Q: What does HSE06 on r²SCAN geometries give for an O atom (bonded to 1 In, 1 Ga and 1 Zn at 1.91 to 2.14 Å) in amorphous In-Ga-Zn oxide (In:Ga:Zn = 2:3:1) (defect-free, quenched sample 7) (remark: such values missed their lab check; a learned potential made the glass)?
A: The quadrupole coupling C_Q of ¹⁷O is 3.11 MHz.

Q: What does r²SCAN give for an O atom (bonded to 3 Ga; 2.67 Å from the defect) at interstitial H (charge -1; as H on metal; nearest metals Ga at 1.6 Å, Ga at 1.8 Å, Ga at 2.8 Å, Ga at 2.9 Å and Ga at 3.0 Å) in amorphous Ga2O3 (remark: such values missed their lab check; a learned potential made the glass; usually not the lowest form at this charge)?
A: The quadrupole coupling C_Q of ¹⁷O is 3.48 MHz and the field-gradient asymmetry η is 0.54.

Task: estimate the LAK on r²SCAN geometries result for an O atom (bonded to 4 In; 3.41 Å from the defect) at interstitial H (charge +1; as a hydroxyl; nearest metals In at 2.6 Å, Ga at 2.6 Å, Ga at 2.7 Å, In at 2.9 Å and In at 2.9 Å) in amorphous In-Ga oxide (In:Ga = 3:1) (remark: such values missed their lab check; a learned potential made the glass).
Answer: quadrupole coupling C_Q of ¹⁷O -1.85 MHz

Q: What does r²SCAN give for an O atom (bonded to 2 In and 2 Ga; 3.21 Å from the defect) at an O vacancy (charge 0; the missing O was bonded to 1 In and 2 Ga; nearest metals Ga at 1.5 Å, In at 1.8 Å, Ga at 2.3 Å, Ga at 3.2 Å and Ga at 3.4 Å) in amorphous In-Ga oxide (In:Ga = 1:5) (remark: such values missed their lab check; a learned potential made the glass)?
A: The quadrupole coupling C_Q of ¹⁷O is -1.95 MHz and the field-gradient asymmetry η is 0.66.

Q: What does LAK on r²SCAN geometries give for an O atom (bonded to 3 In and 1 Zn; 2.82 Å from the defect) at an O vacancy holding one H (charge -1; as H on metal; the missing O was bonded to 3 In; nearest metals In at 1.9 Å, In at 2.0 Å, In at 2.7 Å, Zn at 3.0 Å and Zn at 3.1 Å) in amorphous InZnO_x (In/Zn = 2/1) (remark: such values missed their lab check; a learned potential made the glass; it may ionize in a larger cell; metals trap two of the electrons, and in HSE06 such forms are almost never as stable as charge +1)?
A: The quadrupole coupling C_Q of ¹⁷O is 1.98 MHz.

Q: What does HSE06 on r²SCAN geometries give for an O atom (bonded to 1 In and 3 Zn at 1.89 to 2.28 Å) in amorphous In-Zn oxide (In:Zn = 1:2) (defect-free, quenched sample 4) (remark: such values missed their lab check; a learned potential made the glass)?
A: The quadrupole coupling C_Q of ¹⁷O is 2.59 MHz.

Task: estimate the LAK on r²SCAN geometries result for an O atom (neighbours Ga at 1.79 Å (which has 4 O), In at 2.09 Å (5 O), In at 2.14 Å (4 O); 2.48 Å from the defect) at interstitial H (charge -1; as H on metal; nearest metals In at 1.9 Å, In at 2.1 Å, Ga at 2.8 Å, In at 3.0 Å and Ga at 3.0 Å) in amorphous In-Ga-Zn oxide (In:Ga:Zn = 1:4:1) (remark: such values missed their lab check; a learned potential made the glass; usually not the lowest form at this charge).
Answer: quadrupole coupling C_Q of ¹⁷O 4.86 MHz and field-gradient asymmetry η 0.46

Q: What does HSE06 on r²SCAN geometries give for an O atom (bonded to 2 Ga at 1.83 to 1.84 Å) in amorphous GaZnO_x (Ga/Zn = 5/1) (melt-quench model no. 3, without defects) (remark: such values missed their lab check; a learned potential made the glass)?
A: The quadrupole coupling C_Q of ¹⁷O is 4.46 MHz.

Task: estimate the r²SCAN result for an O atom (bonded to 2 In, 1 Ga and 1 Zn; 3.92 Å from the defect) at an O vacancy holding two H (charge +2; as one H on metal and a hydroxyl; the missing O was bonded to 2 Ga and 1 Zn; nearest metals Ga at 1.7 Å, Zn at 2.1 Å, Ga at 2.9 Å, Ga at 3.1 Å and Zn at 3.3 Å) in amorphous indium gallium zinc oxide with an atomic ratio of In:Ga:Zn = 1:2:1 (remark: such values missed their lab check; a learned potential made the glass; includes a lasting rearrangement of the glass).
Answer: quadrupole coupling C_Q of ¹⁷O -1.98 MHz and field-gradient asymmetry η 0.69

Task: estimate the LAK on r²SCAN geometries result for an O atom (bonded to 2 In and 1 Ga; 3.67 Å from the defect) at interstitial H (charge -1; as H on metal; nearest metals In at 1.8 Å, Ga at 2.0 Å, Zn at 2.0 Å, Ga at 2.8 Å and Ga at 3.1 Å) in amorphous In-Ga-Zn oxide (In:Ga:Zn = 3:2:1) (remark: such values missed their lab check; a learned potential made the glass; usually not the lowest form at this charge).
Answer: quadrupole coupling C_Q of ¹⁷O 4.23 MHz

Task: estimate the HSE06 on r²SCAN geometries result for an O atom (bonded to 4 In at 2.14 to 2.20 Å) in amorphous In₂O₃ (a-In₂O₃) (melt-quench model no. 5, without defects) (remark: such values missed their lab check; a learned potential made the glass).
Answer: quadrupole coupling C_Q of ¹⁷O -1.74 MHz

Q: What does r²SCAN give for an O atom (bonded to 3 In and 1 Ga at 1.96 to 2.26 Å) in a-InGaZnO₄ (cooling rate 3 K/ps) (melt-quench model no. 6, without defects) (remark: such values missed their lab check; a learned potential made the glass)?
A: The quadrupole coupling C_Q of ¹⁷O is 3.54 MHz and the field-gradient asymmetry η is 0.37.

Task: estimate the LAK on r²SCAN geometries result for an O atom (bonded to 3 Ga; 3.63 Å from the defect) at interstitial H (charge +1; as a hydroxyl; nearest metals Ga at 2.4 Å, Zn at 2.6 Å, In at 3.0 Å, Ga at 3.1 Å and Zn at 3.3 Å) in amorphous indium gallium zinc oxide with an atomic ratio of In:Ga:Zn = 1:3:2 (remark: such values missed their lab check; a learned potential made the glass).
Answer: quadrupole coupling C_Q of ¹⁷O 5.45 MHz

Q: What does r²SCAN give for an O atom (bonded to 4 Zn; 3.03 Å from the defect) at an O vacancy (charge 0; the missing O was bonded to 4 Zn; nearest metals Zn at 1.6 Å, Zn at 1.7 Å, Zn at 1.8 Å, Zn at 1.8 Å and Ga at 3.5 Å) in amorphous indium gallium zinc oxide with an atomic ratio of In:Ga:Zn = 1:1:4 (remark: such values missed their lab check; a learned potential made the glass)?
A: The quadrupole coupling C_Q of ¹⁷O is 3.21 MHz and the field-gradient asymmetry η is 0.44.

Q: What does r²SCAN give for an O atom (bonded to 3 In; to 4 In without the defect; 1.47 Å from the defect) at an O vacancy (charge +2; the missing O was bonded to 4 In; nearest metals In at 2.2 Å, In at 2.5 Å, In at 2.6 Å, In at 2.7 Å and In at 3.1 Å) in amorphous indium gallium zinc oxide with an atomic ratio of In:Ga:Zn = 3:1:1 (remark: such values missed their lab check; a learned potential made the glass)?
A: The quadrupole coupling C_Q of ¹⁷O is -2.45 MHz and the field-gradient asymmetry η is 0.61.

Task: estimate the r²SCAN result for an O atom (bonded to 1 In and 2 Ga; 3.23 Å from the defect) (the lower in coupling of 2 such) at an O vacancy (charge 0; the missing O was bonded to 3 Ga; nearest metals Ga at 1.5 Å, Ga at 1.6 Å, Ga at 2.6 Å, In at 3.1 Å and Ga at 3.4 Å) in amorphous InGaO_x (In/Ga = 1/2) (remark: such values missed their lab check; a learned potential made the glass).
Answer: quadrupole coupling C_Q of ¹⁷O 4.34 MHz and field-gradient asymmetry η 0.67